Computed values

We ran HSE06 on r2SCAN geometries on an In atom (bonded to 6 O at 2.06 to 2.24 Å) in InGaZnO4 quenched into the amorphous state at 3 K ps⁻¹ (non-defective cell, melt-quench realization 1) (remark: such values missed their lab check, which had only other elements; a learned potential made the glass) and found that its nuclear quadrupole interaction constant C_Q(¹¹⁵In) is -203 MHz.
We ran RPBE on a lone Cu adatom on the Mg-alloyed Ru(0001) surface, with Mg in 25% of top-layer sites (remark: not checked against measurements; the added element's arrangement is assumed) and found that its minimum activation energy for surface diffusion by hopping is 0.546 eV.
We ran transition-state theory on rev-vdW-DF2//r2SCAN+rVV10 on the reaction Ru(tmm)(CO)3 → Ru(tmm)(CO)2* + CO* (Ru(tmm)(CO)3 = tricarbonyl(trimethylenemethane)ruthenium) at a full inhibitor layer of (dimethylamino)trimethylsilane (bound by SiMe3(NMe2) → SiC5H14N* + ½ H2; 2.0 per nm²), less one molecule per cell, on Mo(110) (clean surface) (1.54 nm² supercell, gas pressure 10 Pa) (remark: not checked against measurements; from a constrained structure, not a true saddle; with estimated vibrations) and found that its Arrhenius activation energy of the reaction from the adsorbed state at 250 °C is 0.51 eV, its log10(k/s⁻¹) from the adsorbed state at 250 °C is 8.2, its log10 of the rate constant of the reverse reaction in s⁻¹ at 250 °C is 12.3 and its log10 of the site-normalised forward rate (s⁻¹) at 250 °C, reverse step neglected is 4.2.
We ran r2SCAN+rVV10 on the reaction O-H* + Zr(NMe2)4 → O-Zr(NMe2)3* + HNMe2 (Zr(NMe2)4 = tetrakis(dimethylamido)zirconium) at a full inhibitor layer of acetic acid (bound by AcOH + OH* → C2H3O2* + H2O; 3.4 per nm²) on amorphous SiO2 with 4.1 OH per nm² (1.45 nm² cell) (remark: not checked against measurements; one patch of a glass that a learned potential made; the slab has a lower form) and found that its ΔE_rxn (separated reactants → adsorbed products) is -1.39 eV and its reaction energy to the fully separated products, referenced to the separated reactants is -1.14 eV.
We ran RPBE at r2SCAN's lattice on Si on Hf's site next to interstitial H in HfO2 (Pca21) (charge +1, C1 symmetry, local vibrational mode: the highest of 2, mainly a stretch of O-H) (remark: rough, as the stretch pulls hard on its neighbours) and found that its harmonic wavenumber ν̃ is 3262 1/cm.
We ran transition-state theory on r2SCAN+rVV10 on tricarbonyl(cycloheptatriene)molybdenum adsorbed on a full inhibitor layer of butanethiol (bound by BuSH → C4H9S* + ½ H2; 5.6 per nm²) on bare TiN(100) (1.78 nm² cell, gas at 10 Pa) (remark: not checked against measurements; its electronic state is in doubt; the reference layer relaxed to a lower form; with estimated vibrations) and found that its log10 of the equilibrium fractional coverage by the intact molecule at 250 °C, ignoring reactions is -10.5.
When an O atom (bonded to 4 Zn at 1.94 to 2.13 Å) in amorphous Ga-Zn oxide (Ga:Zn = 1:2) (defect-free, quenched sample 1) is calculated with LAK on r2SCAN geometries (remark: such values missed their lab check; a learned potential made the glass), the ¹⁷O C_Q is 3.65 MHz.
When a Re interstitial in diamond cubic Si (Fd-3m, #227) (charge -1, spin 1, about Td symmetry, nucleus: Si with 4 Si at 2.35 to 2.36 Å, 4.49 Å from the atom with the most spin, mean of 12 alike) is calculated with PBEsol on HSE06 geometries (remark: sensitive to the k-mesh), the spin density integrated over the atom's Voronoi cell is 0.013 electrons.
When ZB Al0.83Sc0.17N containing 16.7% gallium (cation basis) (σ = 0, single SQS configuration, Al32Sc8Ga8N48) is calculated with DFT-PBEsol (remark: not checked against measurements), the total energy relative to the wurtzite structure is 60.9 meV per formula unit.
We ran r2SCAN+rVV10//rev-vdW-DF2 on CO2 adsorbed on Ni/Si-terminated NiSi(111) (remark: the same calculation in rev-vdW-DF2 missed its lab check) and found that its adsorption energy ΔE_ads (exothermic negative) is -1.07 eV and its formation energy relative to H2O(g), CH4(g) and H2(g) is 1.26 eV.
When an ordered monolayer of the thiol C18H38S (R-SH → RS* + H*, R = octadecyl, H* on a surface anion) on bare (101) surface of anatase TiO2 (molecular coverage 3.45 nm⁻², 2 per periodic cell) is calculated with rev-vdW-DF2 (remark: this kind of calculation missed its lab check; such changes were mostly too negative; protons moved, so the layer isn't quite the equation's product), the ΔΦ (vacuum level shift, no band bending) is -1.70 eV.
We ran DFT (LDA) on magnesium and hafnium co-doped AlN, rocksalt phase, at 8.33% and 8.33% of the cation sites, respectively (σ = 0, single SQS configuration, Al40Mg4Hf4N48) (remark: not checked against measurements) and found that its lattice parameter a is 4.091 Å.
When a Si DB with three O nearest neighbours near the Si(001)/SiO2 interface (model #2) (2.6 Å into the amorphous SiO2 from interface 1, total charge 0, reaction: Si• + H2O → Si-OH + H) is calculated with DFT-r2SCAN (remark: one path at one site in one model; only H's modes are counted; not checked against measurements), the ΔZPE of the forward barrier for H is -0.178 eV, the zero-point energy of the transition state minus that of the reactant state, with deuterium is -0.126 eV, the change in reverse barrier height due to zero-point energy, H case is 0.076 eV, the zero-point energy correction to the reverse barrier for deuterium is 0.054 eV, the ZPE correction to the reaction energy (H) is -0.254 eV and the ZPE correction to the reaction energy (D) is -0.180 eV.
When (3-aminopropyl)triethoxysilane adsorbed on β-Si3N4(0001) with 6.0 NH2 and 6.0 NH per nm² (intact molecule, surface coverage 0.67 nm^-2) is calculated with r2SCAN+rVV10, the d_min(H···N) of N-H···N hydrogen bonds, adsorbate H to acceptor is 2.03 Å.
When the reaction Rh(C2H4)2* → Rh(C2H4)* + C2H4* on Si-terminated MnP-type RhSi(011) (axes b < a < c) is calculated with rev-vdW-DF2 (remark: this method missed its lab check), the reaction barrier measured from the adsorbed reactant is 0.91 eV.
We ran scalar-relativistic r2SCAN on an isolated pair of neutral Ge and Y atoms (lowest electronic state found, positive if the Y end is positive) and found that its μ at 1.3 Å separation is 1.71 D, its μ at 1.4 Å separation is 1.87 D, its μ at 1.5 Å separation is 1.87 D, its μ at 1.6 Å separation is 1.61 D, its μ at 1.8 Å separation is 2.06 D and its μ at 2 Å separation is 3.96 D.